DFT-HSE06 gives a neutral gallium vacancy defect in In₃GaAs₃Sb (No. 160) (32-site supercell, all Δμ = 0 relative to the elemental phases) (remark: doubtful: it includes the strain energy of another functional's geometry) an E_f of 3.26 eV.

DFT-r2SCAN predicts that the neutral zinc self-interstitial in RhZnSn (No. 216) (24-site supercell, all Δμ = 0 relative to the elemental phases) has an E_f of 0.10 eV.

DFT (LDA) predicts that a neutral aluminum vacancy defect (site 3 of 3) in AgAl₅ (No. 123) (Al-rich limit, 24-atom supercell) (remark: doubtful: it includes the strain energy of another functional's geometry) has an E_f of 0.74 eV.

DFT-r2SCAN gives a neutral Cr vacancy (14-fold site) in W4Cr5 (I4/mmm) (27-atom cell, Cr-rich) an E_f of 2.75 eV.

DFT-HSE06 predicts that a neutral hydrogen interstitial defect in PdTe (No. 166) (Te-rich limit, 28-atom supercell) (remark: doubtful: it includes the strain energy of another functional's geometry) has an E_f of 1.12 eV.

DFT-PBEsol predicts that a neutral gallium vacancy defect in LaRh₃Ga₂ (No. 191) (36-site supercell, all Δμ = 0 relative to the elemental phases) has an E_f of 2.88 eV.

DFT-r2SCAN gives a neutral oxygen vacancy defect (site 2 of 5) in Sr₂LaMn₂O₇ (No. 107) (48-site supercell, all Δμ = 0 relative to the elemental phases) an E_f of 3.37 eV.

DFT-PBEsol gives the neutral platinum self-interstitial in BaPtBiO₆ (No. 149) (27-site supercell, all Δμ = 0 relative to the elemental phases) an E_f of -1.25 eV.

MS2 gives a neutral selenium vacancy defect (site 2 of 5) in W₃MoSe₅Te₃ (No. 1) (24-site supercell, all Δμ = 0 relative to the elemental phases) (remark: doubtful: it includes the strain energy of another functional's geometry) an E_f of 3.32 eV.

DFT-r2SCAN predicts that a neutral Sb interstitial in In4Al2As5Sb (P3m1) (36-atom cell, from the pure elements) (remark: doubtful: the cell, or its vacuum, may be too small for this result) has an E_f of 3.39 eV.

DFT-r2SCAN gives a neutral iridium vacancy defect in BaIr₂BP (No. 107) (25-site supercell, all Δμ = 0 relative to the elemental phases) an E_f of 2.36 eV.

DFT-PBEsol predicts that a neutral chromium vacancy defect in Cs₂NaCrF₆ (No. 225) (40-site supercell, all Δμ = 0 relative to the elemental phases) has an E_f of 8.75 eV.

rev-vdW-DF2 gives a neutral gold-on-palladium antisite defect in PdAuO₂ (No. 194) (32-site supercell, all Δμ = 0 relative to the elemental phases) (remark: doubtful: it includes the strain energy of another functional's geometry) an E_f of 1.66 eV.

MACE-MPA-0 (machine-learned potential) predicts that a neutral Se interstitial in Li2MnSnSe4 (I-4) (32-atom cell, from the pure elements) has an E_f of 1.19 eV.

DFT (LDA) predicts that a neutral Tl interstitial in K2TlAsCl6 (R3) (30-atom cell, from the pure elements) (remark: doubtful: it includes the strain energy of another functional's geometry) has an E_f of 1.26 eV.

PET-OMat-S (machine-learned potential) predicts that a neutral lithium interstitial defect in Rb₂ZnGe (No. 63) (32-site supercell, all Δμ = 0 relative to the elemental phases) has an E_f of 0.77 eV.